According to PET-OMAD-S (machine-learned potential), Sc4Ga3AlN8 in Pm has a shear modulus (Hill average) of 43.73 GPa, a Young's modulus (Hill average) of 117.8 GPa, a Poisson's ratio (Hill average) of 0.347, a longitudinal speed of sound in a polycrystal of 6.508 km/s, a transverse speed of sound in a polycrystal of 3.148 km/s and an elastic Debye temperature of 454.9 K.
According to GGA-PBE, tetragonal Li2CdSiTe4 in I-4 has a shear modulus (Hill average) of 10.92 GPa, a Young's modulus (Hill average) of 28.64 GPa, an elastic constant C11 of 35.34 GPa, an elastic constant C12 of 17.78 GPa and an elastic constant C13 of 21.81 GPa.
At the PET-OMat-S (machine-learned potential) level, rhombohedral GeBiSbSe4 in R3m (remark: doubtful: it relaxed to a cell whose proportions differ from the given one's by over 8%) shows a shear modulus (Hill average) of 10.45 GPa, a Young's modulus (Hill average) of 28.62 GPa, an elastic constant C11 of 66.46 GPa, an elastic constant C12 of 32.52 GPa, an elastic constant C13 of 29.58 GPa and an elastic constant C33 of 35.23 GPa.
According to SevenNet-l3i5 (machine-learned potential), La2ScGaO6 in Fm-3m has a shear modulus (Hill average) of 61.73 GPa, a Young's modulus (Hill average) of 164.6 GPa, an elastic constant C11 of 282.4 GPa, an elastic constant C12 of 105.2 GPa and an elastic constant C44 of 48.29 GPa.